DFT results

[r2SCAN+U] cubic perovskite SrMnO3: elastic constant C11 = 345 GPa, elastic constant C12 = 111 GPa, elastic constant C44 = 137 GPa
[DFT (r2SCAN)] Cu3 O4 Sr1 (space group P4/mmm, No. 123): elastic constant C11 = 339 GPa, elastic constant C12 = 129 GPa, elastic constant C13 = 31.8 GPa, elastic constant C33 = 81.2 GPa, elastic constant C44 = 18.7 GPa, elastic constant C66 = 70.7 GPa
[DFT (r2SCAN)] Mg5IrAg (space group P4/mmm): elastic constant C11 = 122 GPa, elastic constant C12 = 27.6 GPa, elastic constant C13 = 51.1 GPa, elastic constant C33 = 84.0 GPa, elastic constant C44 = 38.1 GPa, elastic constant C66 = 20.5 GPa
[DFT (r2SCAN)] Ca2 Ga1 (space group P-62m, No. 189): elastic constant C11 = 52.0 GPa, elastic constant C12 = 22.1 GPa, elastic constant C13 = 24.8 GPa, elastic constant C33 = 38.8 GPa, elastic constant C44 = 27.3 GPa
[DFT (r2SCAN)] IrAl2 (space group Cmcm): elastic constant C11 = 302 GPa, elastic constant C12 = 124 GPa, elastic constant C13 = 127 GPa, elastic constant C22 = 347 GPa, elastic constant C23 = 70.7 GPa, elastic constant C33 = 347 GPa
[DFT (r2SCAN)] Ge1 Ta1 (space group P2_13, No. 198): elastic constant C11 = 343 GPa, elastic constant C12 = 110 GPa, elastic constant C44 = 88.2 GPa
[r2SCAN+rVV10] F1 Se1 Te1 (space group P-1, No. 2): elastic constant C45 = -2.2 GPa, elastic constant C46 = -1.0 GPa, elastic constant C56 = -3.7 GPa
[DFT (r2SCAN)] Sc1 Si2 Zn2 (space group C2/m, No. 12): elastic constant C11 = 108 GPa, elastic constant C12 = 67.6 GPa, elastic constant C13 = 69.1 GPa, elastic constant C22 = 191 GPa, elastic constant C23 = 46.4 GPa, elastic constant C33 = 173 GPa